Calculated properties

| compound | symmetry | system | functional | remark | result |
|---|---|---|---|---|---|
| non-crystalline In–Ga–Zn oxide with [In]:[Ga]:[Zn] = 2:3:1 | - | O atom (bonded to 1 Ga and 2 Zn at 1.83 to 1.89 Å), pristine, quenched model 6 | r²SCAN | such values missed their lab check; a learned potential made the glass | ¹⁷O NMR quadrupolar coupling parameter C_Q 4.67 MHz; quadrupolar asymmetry parameter η_Q 0.44 |
| C | Fd-3m | S–vacancy pair, M_tot = 0 μ_B at q = 0, M_tot = 1 μ_B at q = -1 | r²SCAN | such values missed their lab check | free-to-bound emission linewidth at 0 K (electron capture in charge state 0) 0.31 eV; PL band width W(0 K) for hole capture by the -1 state 0.31 eV |
| amorphous In-Zn mixed oxide with a molar In-to-Zn ratio of 2:1 | - | O atom (bonded to 2 In and 2 Zn; 3.67 Å from the defect) at an O vacancy holding one H (charge +1; as H on metal; the missing O was bonded to 3 In and 1 Zn; nearest metals In at 2.3 Å, In at 2.4 Å, In at 2.4 Å, Zn at 2.7 Å and In at 2.9 Å) | r²SCAN | not checked against measurements; a learned potential made the glass; the structure isn't a minimum in HSE06; includes a lasting rearrangement of the glass; without the cell's charged background, about 0.2 eV higher per unit of positive charge; with the core hole its sign may differ | O 1s BE shift (initial state only) vs. mean O BE of the defect-free film 0.23 eV; initial-state ΔBE(O 1s) vs. the same atom without the defect -0.04 eV |
| bismuth-doped TiO2 anatase with interstitial hydrogen (1 Bi in place of Ti and 1 H_int in 16 formula units) | - | most stable configuration found, fully relaxed, Pm symmetry, ideal anatase axes, a ≤ b | LDA | the same calculation in PBEsol on the r2SCAN+rVV10 structure missed its lab check | a-axis high-frequency permittivity ε_∞ 6.84; high-frequency relative permittivity ε_∞ in the b direction 6.62; high-frequency dielectric constant along c 6.17 |
| a-InGaZnO4 (6.9 OH/nm²) | - | band of the Al-O stretch of O bonded to Al and two Zn (mixed with the skeletal bend at Zn bonded to four O; one mode per cell) at the reacting site before the step O-H* + O-AlCl2* → (O)2AlCl* + HCl (earlier: AlCl3 monomer binds at O-H and loses Cl as HCl), 1.2 nm² surface cell | rev-vdW-DF2 | not checked against measurements; one small patch, and a learned potential made the glass; other bonds also changed, which the equation doesn't show | absolute IR intensity A per cell (E-field perpendicular to the surface) 43 km/mol |
| the aqueous cleavage of the Ge-Ge bond of Ge(GeH3)(OH)2-GeH3 (a cluster model of germanium) by HF2⁻ | - | 4 further explicit waters, etchant at 1 mol/L, associative path | ωB97M-V/C-PCM//B3LYP-D4 | this method missed its lab check | free energy of the product complex with respect to the isolated reactants at 25 °C 9.0 kJ mol⁻¹ |
| non-crystalline In–Ga–Zn oxide with [In]:[Ga]:[Zn] = 2:1:2 | - | O atom (bonded to 1 In, 1 Ga and 1 Zn; 2.86 Å from the defect) at interstitial H (charge -1; as H on metal; nearest metals Zn at 1.6 Å, In at 1.9 Å, Ga at 3.4 Å, Zn at 3.5 Å and Zn at 3.5 Å) | r²SCAN | such values missed their lab check; a learned potential made the glass; usually not the lowest form at this charge | ¹⁷O NMR quadrupolar coupling parameter C_Q 4.46 MHz; quadrupolar asymmetry parameter η_Q 0.87 |
| HfO2 | Pca21 | F on O's site next to Sc on Hf's site, charge -1, spin 1/2, on the O site with 3 Hf at a mean 2.10 Å, about C1 symmetry, nucleus: O with 4 Hf at 2.11 to 2.25 Å, 2.25 Å from the atom with the most spin | r²SCAN on HSE06 geometries | this charge is never the stable one; the electron may be partly the host's own | C_Q(¹⁷O) 1.11 MHz; spin density integrated over the atom's Voronoi cell 0.089 electrons |
| wurtzite AlN | P63mc | As at the Al position, charge +1, spin 1/2, about Cs symmetry, nucleus: Al with 4 N at 1.88 to 1.90 Å, 8.01 Å from the atom with the most spin, mean of 2 alike | r²SCAN on HSE06 geometries | this charge is never the stable one | ²⁷Al quadrupolar coupling constant 1.73 MHz; spin density integrated over the atom's Voronoi cell 0.002 electrons |
| diamond cubic Si | Fd-3m | Au on Si's site next to interstitial vanadium (V, which isn't a vacancy), charge -1, spin 3/2, about C3v symmetry, nucleus: Si with 4 Si at 2.36 to 2.43 Å and 1 V at 2.72 Å, 2.72 Å from the atom with the most spin, mean of 3 alike | HSE06 | sensitive to the k-mesh; the isotropic part lacks core polarization | isotropic HFCC of ²⁹Si 5.19 MHz; ²⁹Si anisotropic HFCC A_aniso (A∥ = A_iso + 2A_aniso) -2.59 MHz |
| Ge(110), with one H on each top Ge atom | - | etch step (*Ge)(*GeH)2GeH + I(g) → (*Ge)(*GeH)2Ge• + HI(g) (I• taking H), 1.36 nm² cell | r²SCAN+rVV10 | this method missed its lab check on barriers; a barrierless path may exist; a lower path may exist; no saddle was found; semilocal DFT tends to lower or remove radicals' barriers | forward barrier from the adsorbed state 0.43 eV |
| Ir(111) with a quarter monolayer of O adsorbed at fcc hollows in a (2×2) pattern | - | surface Ir atom (bonded to 9 Ir, and to F of the adsorbate; 1.2 Å below the adsorbate-free surface's top heavy atom; one of 2 alike) beside intact adsorbed TiF4, surface coverage 0.98 nm⁻² | r²SCAN on r²SCAN+rVV10 geometries | partly dissociated, with a bond stretched by over 18%; a bond of the surface opens | Ir Bader charge (ground state) 0.23 e; net Bader charge of the core-ionized iridium atom, core-hole charge included 0.05 e; range of initial-state Ir 4f7/2 core-level shifts among like atoms (max − min) 0.18 eV |
| otherwise clean InAs(001)-β2(2×4) | - | reaction AsH2C(CH3)3(g) + CH3* → AsHC(CH3)3* + CH4(g) (exchange with a surface group; the molecule's H atom bonds to the surface group's C atom, and the rest of the molecule stays on the surface) at a surface In atom at the trench's edge, a neighbouring As bears H, 2.96 nm² cell | transition-state theory on rev-vdW-DF2//r²SCAN+rVV10 | not checked against measurements | log10 of the rate constant in s⁻¹ from the adsorbed state at 400 °C 3.5; log10 of the rate constant in s⁻¹ from the adsorbed state at 550 °C 5.1; log10 of the rate constant in s⁻¹ from the adsorbed state at 700 °C 6.2 |
| wurtzite ZnO | P63mc | Na at the Zn position complexed with Na at the Zn position, charge -1, spin 1/2, about Cs symmetry, nucleus: O with 2 Zn at 1.98 Å and 2 Na at 2.25 to 2.27 Å, with the most spin | HSE06 | - | ¹⁷O A-tensor eigenvalue of smallest magnitude 80.1 MHz; ¹⁷O A-tensor eigenvalue of intermediate magnitude 82.1 MHz; principal component of A(¹⁷O) with the largest absolute value -299 MHz; core-polarization contribution to the ¹⁷O isotropic hyperfine coupling constant 108 MHz |
| amorphous Ga-Zn mixed oxide with a molar Ga-to-Zn ratio of 1:1 | - | O atom (bonded to 1 Ga and 2 Zn; 3.34 Å from the defect) at an O vacancy holding one H (charge -1; as H on metal; the missing O was bonded to 2 Ga and 1 Zn; nearest metals Ga at 1.2 Å, Ga at 1.7 Å, Zn at 2.7 Å, Ga at 3.5 Å and Zn at 3.6 Å) | r²SCAN | not checked against measurements; a learned potential made the glass; metals trap two of the electrons; without the cell's charged background, about 0.2 eV higher per unit of positive charge; with the core hole its sign may differ | O 1s BE shift (initial state only) vs. mean O BE of the defect-free film -0.34 eV; initial-state ΔBE(O 1s) vs. the same atom without the defect -0.05 eV |
| amorphous In-Zn mixed oxide with a molar In-to-Zn ratio of 1:3 | - | Zn atom (bonded to 4 O; 2.71 Å from the defect) at interstitial H (charge -1; as H on metal; nearest metals Zn at 1.5 Å, Zn at 1.8 Å, Zn at 2.1 Å, Zn at 2.7 Å and Zn at 3.1 Å) | HSE06 on r²SCAN geometries | such values missed their lab check; a learned potential made the glass; usually not the lowest form at this charge | ⁶⁷Zn quadrupole coupling constant (C_Q) -15.7 MHz |